First-principles data

We ran AFQMC on the volume (with the RPA's size correction) on zincblende beryllium telluride and found that its B0 (AFQMC) is 61.4 GPa, its AFQMC atomic volume is 22.30 A^3/atom and its auxiliary-field quantum Monte Carlo correction to the volume is -1.5 %. In the lab, BeTe (F-43m) shows a bulk modulus of 66.8 GPa. We ran r²SCAN on the Co-Pd compound Co2Pd3 (R-3m) and found that its magnetization M is 0.96 μB per atom. When SrCa(CO3)2 (Pmc21) is calculated with r2SCAN+rVV10, the D_calc is 3.39 g/cm³, the E_compound − E_competing phases is 5 meV per atom and the atomization energy per atom is 6.16 eV/atom. We ran r²SCAN on V3GaC2 (P63/mmc) and found that its magnetization M is 0.00 μB per atom. We ran r2SCAN+rVV10 on the (11-23) surface of In2TeS2 (R3m) and found that its surface formation energy is 0.37 J/m². We ran r²SCAN on Cu2GeSeS2 (Cmc2_1) and found that its D_calc is 4.91 g/cm³, its E_compound − E_competing phases is 16 meV per atom and its atomization energy per atom is 3.71 eV/atom. We ran r2SCAN+rVV10 on the rubidium calcium chloride Rb2CaCl4 (I4/mmm) and found that its shear modulus of elasticity is 10 GPa and its elastic modulus is 26 GPa. We ran r2SCAN+rVV10 on the La-Ni-Ga compound La2NiGa (Amm2) and found that its magnetization M is 0.00 μB per atom. We ran r²SCAN on the zirconium iron germanide Zr4Fe4Ge7 (I4/mmm) and found that its μ_0M (r2SCAN) is 0.00 T. We ran r²SCAN on the Sr-Pd compound Sr2Pd3 (Cmce) and found that its magnetization M is 0.00 μB per atom. We ran r2SCAN, for one domain at 0 K on melilite-type Ca2BeSi2O7 and found that its magnitude of the longitudinal piezoelectric coefficient d33 along c is 0.0 pC/N. When the (001) surface of C13H7NF4 (P-1) is calculated with r2SCAN+rVV10, the surface formation energy is 0.13 J/m².